DFT results

| crystal | system | method | remark | result |
|---|---|---|---|---|
| missing O atom with N added, near the boundary of amorphous La2O3 on amorphous SiO2 | distance from interface 1 into the amorphous La2O3: 1.8 Å | r²SCAN | one site in one model; the passivant doesn't stay bonded at the defect; includes a wider rearrangement of the stack; an unsure charge correction; its depth differs with its charge; the same calculation in HSE06 missed its lab check | (+4/+1) charge transition level above the VBM of amorphous La2O3 1.46 eV |
| an O vacancy near the interface of amorphous La2O3 on amorphous HfO2 | 2.2 Å into the amorphous HfO2 from interface 2, at a site bonded to 4 Hf | HISS | one site in one model; a metastable level in HSE06; the same calculation in HSE06 missed its lab check | (+1/0) charge transition level above the VBM of amorphous La2O3 3.78 eV |